TiNbMo₂ (Imm2, orthorhombic), (0 1 0) face, 4.4 Å thick film by DFT-LDA => surface energy 2.9 J/m²
hcp Ni (P63/mmc), (10-10) surface, 10.6 Å film by r²SCAN+rVV10 => density of states within about 0.2 eV of the Fermi level 1.482 states/eV per atom, spin polarisation near the Fermi level -82.50 %, largest spin moment on one atom 0.858 μB
ZrNb (P2₁/m, monoclinic), (0 0 1) face, 11.3 Å thick film by DFT (PBE) => computed band gap 0.0 eV
NaCl-type LiH, Co incorporated on the Li sublattice (Co_Li), 1 out of 27 by DFT (PBE) => lattice constant a 4.006 Å, mean distance from the doped site to its 6 nearest neighbours 1.791 Å, change in volume per atom -1.419 %